Calculated properties

We ran r2SCAN+rVV10 on CuAsCl [R3̄m, #166] and found that its closest Cu–As contact distance is 2.29 Å and its closest Cu–Cl contact distance is 2.30 Å.
We ran DFT-r2SCAN on LaPd₂Si₂ [I4/mmm, #139] and found that its shortest Si–Si distance is 2.41 Å, its closest Pd–Si contact distance is 2.50 Å and its closest La–Si contact distance is 3.27 Å.
We ran r2SCAN+U on Ba2YbWO6 [P-1] and found that its closest W–O contact distance is 1.95 Å, its closest Yb–O contact distance is 2.23 Å and its closest Ba–O contact distance is 2.90 Å.
We ran DFT-r2SCAN on Eu3N2Cl [P63/mmc] and found that its closest Eu–N contact distance is 2.44 Å and its closest Eu–Cl contact distance is 3.06 Å.